First-principles data

formula  space group  case  theory  result
tetragonal Ca2PdZn4Ge3  P-4m2, #115  -  DFT-r2SCAN  nearest-neighbour Zn–Ge distance 2.43 Å; nearest-neighbour Pd–Zn distance 2.54 Å; nearest-neighbour Ca–Zn distance 3.17 Å
hexagonal Zr2Rh3Ge  P63/mmc, #194  -  DFT-r2SCAN  number of electrons in occupied 4d states per Zr atom 2.9; band center ε_4d − E_F of occupied Zr states -2.57 eV; number of electrons in occupied 4d states per Rh atom 8.3; band center ε_4d − E_F of occupied Rh states -3.04 eV; number of electrons in occupied 4s states per Ge atom 1.3; band center ε_4s − E_F of occupied Ge states -9.74 eV
monoclinic La2PtZnIn  P21/m, #11  -  DFT-r2SCAN  average Bader volume per La atom 24.5 Å^3; average Bader volume per Pt atom 27.0 Å^3; average Bader volume per Zn atom 19.4 Å^3; average Bader volume per In atom 34.9 Å^3
monoclinic Th4P3N2  C2/m, #12  -  DFT-r2SCAN  electric field gradient V_zz at N -0.80 ×10²¹ V/m²; N-site field-gradient asymmetry parameter 0.43; magnitude of the N quadrupole coupling constant 0.396 MHz; max. NQR freq. (N) 0.339 MHz
tetragonal Y2TaNi9  P4/mmm, #123  -  DFT-r2SCAN  ρλ figure of merit along the worst transport axis 39.5 ×10⁻¹⁶ Ω m²
CuGa2Te3I  Cm  -  r²SCAN+rVV10  average Bader volume per Cu atom 16.8 Å^3; average Bader volume per Ga atom 17.9 Å^3; average Bader volume per Te atom 38.6 Å^3; average Bader volume per I atom 43.3 Å^3
Rb3AgCo2Cl8  P-3m1  -  DFT-HSE06  calculated direct band gap 4.03 eV
monoclinic Y3Ir2Si4  C2/m, #12  recoil-free γ-ray resonance absorption by iridium-193  DFT-r2SCAN  δ_IS (Ir, rel. to Ir metal) 1.08 mm/s